Task: estimate the PBEsol result for SiGe3O8 (space group No. 5).
Answer: mean distance from Si to its 4 nearest neighbours 1.631 Å and mean distance from Ge to its 4 nearest neighbours 1.750 Å

Q: What does PBEsol give for TiSi2O6 (space group No. 5)?
A: The mean distance from Si to its 4 nearest neighbours is 1.628 Å and the mean distance from Ti to its 4 nearest neighbours is 1.804 Å.

Q: What does LDA give for Si2GeN4 (space group P1)?
A: The mean distance from Si to its 4 nearest neighbours is 1.731 Å.

Task: estimate the PBEsol result for Mg4Si3GeN8 (space group No. 1).
Answer: mean distance from Si to its 4 nearest neighbours 1.756 Å

Task: estimate the PBEsol result for Ge4SnSiN8 (space group No. 6).
Answer: mean distance from Si to its 4 nearest neighbours 1.780 Å and mean distance from Sn to its 4 nearest neighbours 1.979 Å

Task: estimate the PBEsol result for SnSi2O6 (space group No. 5).
Answer: mean distance from Si to its 4 nearest neighbours 1.632 Å

Q: What does PBE give for SnSi2 (space group No. 12)?
A: The mean distance from Si to its 4 nearest neighbours is 2.475 Å.

Task: estimate the PBEsol result for Mg4SiGe3N8 (space group P1).
Answer: mean distance from Si to its 4 nearest neighbours 1.762 Å

Task: estimate the PBEsol result for Si3Ge3N8 (space group Pm).
Answer: mean distance from Si to its 4 nearest neighbours 1.750 Å

Q: What does PBEsol give for SiGe3N4O2 (space group No. 1)?
A: The mean distance from Si to its 4 nearest neighbours is 1.709 Å.

Task: estimate the PBEsol result for GeSnSi4N8 (space group No. 6).
Answer: mean distance from Si to its 4 nearest neighbours 1.756 Å and mean distance from Sn to its 4 nearest neighbours 1.982 Å

Q: What does PBEsol give for Si3CO8 (space group No. 5)?
A: The mean distance from Si to its 4 nearest neighbours is 1.626 Å and the mean distance from C to its 4 nearest neighbours is 1.388 Å.

Q: What does PBE give for HfSn2SiO8 (space group No. 5)?
A: The mean distance from Si to its 4 nearest neighbours is 1.643 Å and the mean distance from Sn to its 4 nearest neighbours is 1.955 Å.